Simulation summary

## isolated neutral Mn–Cs atom pair, lowest electronic state found, relative to the separate atoms
scalar-relativistic r²SCAN results
remark: not checked against measurements
interaction energy ΔE_int at 0.7 Å: 656.6 eV
interaction energy ΔE_int at 0.8 Å: 410.1 eV
interaction energy ΔE_int at 0.9 Å: 258.5 eV
interaction energy ΔE_int at 1 Å: 162.3 eV
interaction energy ΔE_int at 1.1 Å: 105.3 eV
interaction energy ΔE_int at 1.2 Å: 70.34 eV

## gas-phase dissociative ionization e⁻ + AlH2(OMe) → AlH2⁺ + OCH3 + 2 e⁻
CCSD(T)//ωB97X-D3(BJ) results
remark: not checked against measurements
0 K thermochemical threshold energy: 12.11 eV

## Si-doped m-Hf0.5Zr0.5O2 (P21/c), 6.25 cat% Si, clamped to the polar phase's (001) plane at -2% biaxial strain, in its own lowest orientation, one quasi-random Hf15Zr15Si2O64 cell
r²SCAN+rVV10 results
remark: the monoclinic phase is strongly distorted
mean atomic charge of Si from Bader analysis: 3.30 e
mean atomic charge of Hf from Bader analysis: 2.72 e
mean atomic charge of Zr from Bader analysis: 2.68 e
mean atomic charge of O from Bader analysis: -1.37 e

## Mo(110)-(2×1) with 0.5 ML of O in threefold hollow sites, O atom (bonded to 2 H, and to Mo of the surface) of intact adsorbed H2O, coverage 0.89 per nm²
r²SCAN+rVV10 results
d_O-H: 0.97 Å
adsorbate–substrate bond distance d(O–Mo): 2.32 Å
Δz above the uppermost heavy atom of the adsorbate-free surface: 1.2 Å

## amorphous In-Ga-Zn oxide (In:Ga:Zn = 3:1:2), O atom (bonded to 3 Ga; 2.92 Å from the defect) at an O vacancy holding two H (charge +2; as one H on metal and a hydroxyl; the missing O was bonded to 2 In and 1 Ga; nearest metals Ga at 1.8 Å, In at 2.2 Å, In at 2.4 Å, Ga at 3.4 Å and Zn at 3.5 Å)
HSE06 on r²SCAN geometries results
remark: such values missed their lab check; a learned potential made the glass
C_Q (e²qQ/h) of ¹⁷O: 6.35 MHz

## polar orthorhombic (Pca21) HfO2 with Sc on 12.5% of the cation sites and compensating vacancies on 3.12% of the O sites, stress-free, one quasi-random Hf28Sc4O62 cell, uniform polarization reversal with the polar and spacer layers swapping roles
PBEsol results
remark: the same calculation in r2SCAN+rVV10 missed its lab check; real films switch at far lower fields
ideal coercive field from the steepest point of the switching energy profile, forward: 10.9 MV/cm
backward intrinsic coercive field (maximum-slope estimate from the switching path): 12.0 MV/cm

## Au ad-cluster of 4 atoms on Al(111), unreacted with the surface
RPBE results
remark: the same calculation in r2SCAN+rVV10 missed its lab check; a larger cell may hold a lower, longer shape
energy of the heaped or upright form less the flat-lying form: 0.55 eV

## gas-phase formation of Zr(CH3)Cl3 and Al(CH3)2Cl from ZrCl4 and Al(CH3)3 via ligand exchange
ωB97M-V//ωB97X-D3(BJ) results
remark: not checked against measurements
enthalpy of reaction at 298 K: 10.5 kJ mol⁻¹
ΔG_r at 1 bar and 100 °C: 2.2 kJ mol⁻¹
ΔG_r at 1 bar and 200 °C: -0.4 kJ mol⁻¹
ΔG_r at 1 bar and 300 °C: -3.2 kJ mol⁻¹
ΔG_r at 1 bar and 400 °C: -6.0 kJ mol⁻¹

## gas-phase dissociative ionization e⁻ + BCl2(NMe2) → BCl2⁺ + NMe2 + 2 e⁻
r²SCAN-D4//ωB97X-D3(BJ) results
remark: not checked against measurements
0 K thermochemical threshold energy: 12.44 eV

## fluorinated (111) surface of cubic bixbyite In2O3, 3.4 F atoms/nm², reaction In(hfac)* + F* + Hhfac(g) → In(hfac)2* + HF(g) at a top In atom (originally bonded to 3 O and 3 F), 1.78 nm² cell
RPBE//r²SCAN+rVV10 results
remark: not checked against measurements; a state may be metastable
ligand-uptake reaction energy: 1.99 eV

## SiN* → N* + Si* on Al-terminated Al3Ta(110)
harmonic transition-state theory on r²SCAN+rVV10//rev-vdW-DF2 results
remark: the same calculation in rev-vdW-DF2 missed its lab check on barriers
log₁₀ of the forward rate constant k_f (s⁻¹) at 200 °C: 3.2
log₁₀ of the forward rate constant k_f (s⁻¹) at 300 °C: 4.9
log₁₀ of the forward rate constant k_f (s⁻¹) at 400 °C: 6.1

## gas-phase reaction CHF3 → CF3 + H
a collision-limit estimate on PBE0-D3(BJ) with Lindemann falloff results
remark: not checked against measurements
upper bound on the rate constant as log10(k/s⁻¹), 300 °C, 100 Pa N2: -24.1

## Cu, diffusion of the Ti_Cu-V_Cu complex, path: the lowest for long-range travel
r2SCAN results
migration energy: 0.72 eV

## amorphous HfO2 with 6.7 OH per nm², trimethylindium adsorbed, 1.19 nm² cell
HSE06-D3(BJ)//r²SCAN+rVV10 results
remark: not checked against measurements; one patch of a glass that a learned potential made
adsorption energy for molecular (undissociated) adsorption, negative if favorable: -1.37 eV

## gas-phase dissociative electron attachment e⁻ + Hf(OEt)3 → Hf(OEt)2 + OEt⁻
r²SCAN-D4//ωB97X-D3(BJ) results
remark: not checked against measurements
0 K thermochemical threshold energy: 3.64 eV

## amorphous InGaZnO4, O atom (bonded to 2 In, 1 Ga and 1 Zn; to 1 In, 1 Ga and 1 Zn without the defect; 3.64 Å from the defect) at an O vacancy holding one H (charge -1; as H on metal; the missing O was bonded to 1 In, 1 Ga and 2 Zn; nearest metals Ga at 1.7 Å, Zn at 2.0 Å, Zn at 2.4 Å, In at 3.1 Å and Ga at 3.2 Å)
HSE06 on r²SCAN geometries results
remark: such values missed their lab check; a learned potential made the glass; it may ionize in a larger cell; metals trap two of the electrons, and in HSE06 such forms are almost never as stable as charge +1
C_Q (e²qQ/h) of ¹⁷O: 3.01 MHz

## beta-N4Si3, Pd on the Si site (PdSi), net spin 1 μB at charge +1 and 2 μB at charge 0
r2SCAN results
remark: the spin is unsure
mass-weighted atomic displacement between the relaxed +1 and 0 charge states: 1.87 amu^½ Å
maximum atomic displacement between charge states +1 and 0: 0.17 Å

## Ruddlesden-Popper-type Sr2TiO4 with calcium substituting for 2 of the strontium atoms in 4 formula units, lowest arrangement found, stress-free, space group Cm, the ideal Ruddlesden-Popper cell's axes a ≤ b
PBEsol results
remark: not checked against measurements; its symmetry isn't settled; includes local shifts around the defects
average polar displacement of Ti along a: 0.000 Å
average polar displacement of Ti along b: 0.004 Å
mean Ti polar displacement ⟨u_c⟩: 0.008 Å
ionic polarization calculated from formal charges: 0.7 μC/cm2

## Si(100)-(2×1) slab with one OH at the same end of every dimer in a row and one H at the opposite end, surface Si atom (bonded to 3 Si, and to Ru of the adsorbate; 3.0 Å below the adsorbate-free surface's top heavy atom) beside reacted RuO4 (split into O2Ru (on Si) and 2 × O (on Si)), coverage 0.85 per nm²
r²SCAN+rVV10 results
remark: other products may be lower
shortest Si–Si bond length: 2.27 Å
longest Si-Si bond distance: 2.35 Å
bond length between surface Si and adsorbate Ru: 2.27 Å

## gas-phase reaction AsMe2(NHtBu) → AsMe2 + NHtBu
r²SCAN-D4//PBE0-D3(BJ) results
remark: not checked against measurements
reaction enthalpy for bond cleavage at 298 K: 242.6 kJ mol⁻¹

## Al guest atoms at the symmetric (11-22)[1-100] tilt boundary of hcp Ru, substituting for Ru, 1.06 solute atoms per nm²
LAK + Landauer transport results
remark: the same calculation in r2SCAN missed its lab check on pure metals' clean boundaries; may not be converged
added area-specific resistance vs. the undoped boundary: 0.094 fΩ m²
specific resistance: 0.488 fΩ m²
mean electron reflectance: 45.1 %
specific Landauer conductance (per unit area): 0.9250 ×10¹⁵ S/m²

## gas-phase dissociation FeCp(SiH3)(CO)⁻ → FeCp(SiH3)⁻ + CO
ωB97M-V//ωB97X-D3(BJ) results
remark: not checked against measurements; far from the other functionals
reaction energy for dissociation at 0 K: 1.00 eV

## gas-phase dissociation Ga(hfac)⁻ → Ga + hfac⁻, hfac: hexafluoroacetylacetonato
ωB97M-V//ωB97X-D3(BJ) results
remark: not checked against measurements
reaction energy for dissociation at 0 K: 2.36 eV

## amorphous Ga2O3 (a-Ga2O3), Ga atom (bonded to 5 O at 1.87 to 1.96 Å) (the higher in coupling of 2 such), defect-free, quenched sample 3
r2SCAN results
remark: such values missed their lab check; a learned potential made the glass
quadrupole interaction constant C_Q of the ⁷¹Ga nucleus: 14.9 MHz
electric field gradient asymmetry parameter: 0.24